IrSc gate electrode on ZrO₂
functional: r²SCAN
remark: a learned potential made the glass
work function of the metal surface exposed by separating the interface: 3.21 eV
ideal work of separation with unrelaxed surfaces: 3.81 J m⁻²

cubic BaZrO₃(100)/cubic LaP(100) heterointerface, coincidence cell 2
functional: r2SCAN+rVV10 with HSE06 band edges
ΔEv (BaZrO₃ relative to LaP): -3.13 eV
ΔEc (BaZrO₃ relative to LaP): 1.47 eV

1L-HgI₂/1L-WSe₂
functional: r2SCAN+rVV10 with HSE06 band edges
remark: this method failed a lab check: barrier for holes
ΔEv (WSe₂ relative to HgI₂): 1.19 eV

cubic ThN(111) grown on tetragonal Ga₂AsP(100) [zincblende (110)], coincidence cell 4
functional: r2SCAN+rVV10
remark: this method failed a lab check: work of separation
work of interfacial separation: 2.39 J m⁻²

hexagonal MoS₂(0001) grown on orthorhombic MgGeN₂(010)
functional: r2SCAN+rVV10
work of interfacial separation: 0.367 J m⁻²
shortest nearest-neighbour distance across the interface: 3.11 Å
interface dipole Δ: 0.0881 eV

ZnO/Mg0.375Zn0.625O on ZnO(10−10)
functional: HSE06 + SOC
ΔEc (Mg₀.₃₇₅Zn₀.₆₂₅O relative to ZnO): 0.490 eV
theoretical band gap Eg of ZnO: 2.47 eV
theoretical band gap Eg of Mg₀.₃₇₅Zn₀.₆₂₅O: 3.31 eV

cubic K₂O(110)/monoclinic Cu₂GeSe₃(010) heterointerface
functional: r2SCAN+rVV10 with HSE06 band edges
ΔEv (K₂O relative to Cu₂GeSe₃): -1.16 eV
ΔEc (K₂O relative to Cu₂GeSe₃): 1.57 eV

Cr(110) in contact with rock salt-type TiC(001)
functional: r2SCAN+rVV10
work of separation (WoS): 3.47 J m⁻²
adhesion energy Wad (capped at twice the metal's surface energy): 3.47 J m⁻²
contact angle (CA): 83.8 deg
equilibrium interfacial distance d0: 1.61 Å

tetragonal Cu₂CdSiTe₄(001) grown on cubic InP(100), coincidence cell 2
functional: r2SCAN+rVV10
work of interfacial separation: 1.34 J m⁻²
shortest nearest-neighbour distance across the interface: 2.24 Å
interface dipole Δ: -0.600 eV

Ta₄Co₄Si₇ [I4/mmm, No. 139]
functional: r²SCAN
E_f: -0.58 eV atom⁻¹

monoclinic MoO₂(100)/antifluorite Mg₂Si(110)
functional: r2SCAN+rVV10 with HSE06 band edges
remark: this method failed a lab check: a barrier's change between two metals on one substrate
n-type Schottky barrier: 0.0852 eV
p-type Schottky barrier: 0.452 eV

ordered Ta₀.₅Nb₀.₅Te₂ [P1, No. 1]
functional: r2SCAN+rVV10
K0: 41 GPa

cubic HfN(100)/rhombohedral CuAlO₂(011̄2)
functional: r2SCAN+rVV10 with HSE06 band edges
remark: this method failed a lab check: a barrier's change between two metals on one substrate
n-type Schottky barrier: 0.885 eV
p-type Schottky barrier: 2.61 eV

LiNi4Zn8 [I4/mmm]
functional: r²SCAN
magnetization M: 0.00 Bohr magnetons per atom

MAX-phase Ti₂AlN(0001) grown on cubic GaP(111)B
functional: r2SCAN+rVV10
remark: this method failed a lab check: work of separation
work of interfacial separation: 4.04 J m⁻²

bcc Nb(110) grown on cubic ZnAl₂O₄(110)
functional: r2SCAN+rVV10
remark: this method failed a lab check: work of separation
work of interfacial separation: 2.30 J m⁻²